Calculated properties

a bilayer of H-MoSTe (S-Mo-Te from the bottom) on H-MoSTe (Te-Mo-S from the bottom) in AbA BcB stacking (stacking listed bottom to top, anions in uppercase) was studied in rev-vdW-DF2 with spin-orbit coupling (remark: not checked against measurements), where its splitting of the top two valence bands at K equals 90 meV and its mean electrostatic potential at the upper layer's atoms minus the lower's equals -89.2 mV.
Within rev-vdW-DF2 with spin-orbit coupling, the SeMoS/SMoSe bilayer of Janus MoSSe in the AbA BcB configuration (P = 2 GPa along the layer normal, ABC notation starting at the bottom, uppercase for anion sites) (remark: not checked against measurements) is found to have a splitting of the top two valence bands at K of 111 meV and a mean electrostatic potential at the upper layer's atoms minus the lower's of -102.7 mV.